DFT results

crystal  space group  system  functional  remark  result
CsAgCaTe2  I-4m2  -  DFT (r2SCAN)  -  theoretical minimum direct energy gap 2.210 eV
SrRhGa  P4/nmm  (001) plane strained biaxially by +0.75%  DFT-PBEsol  -  cell volume per atom 23.4 Å3/atom
Ta3NbMn2  Fmm2  -  hybrid DFT (HSE06)  doubtful: it relaxed to a cell whose proportions differ from the given one's by over 8%  cell volume per atom 16.1 Å3/atom
Be4Se3O  Amm2  -  hybrid DFT (HSE06)  -  theoretical E_gap 1.85 eV
WCrN  P4/nmm  -  MACE-MPA-0 (machine-learned potential)  -  elastic constant C44 45.04 GPa; Poisson's ratio νH in the Hill approximation 0.359; longitudinal wave speed cL in a polycrystal 5.133 km/s; polycrystalline shear wave velocity 2.404 km/s; elastic Debye temperature θD 363.1 K
Pt2Au3  R-3m  -  EAM (force field)  without LO-TO splitting  top zone-centre optical mode 153 cm^-1
Pb2MgN6C6O6  R-3  with the lattice vectors of Ba2MgN6C6O6  hybrid DFT (HSE06)  -  theoretical minimum direct energy gap 4.994 eV
MgGeP2O8  C2/m  uniaxially strained by +1% along [001]  DFT-PBEsol  -  cell volume per atom 10.6 Å3/atom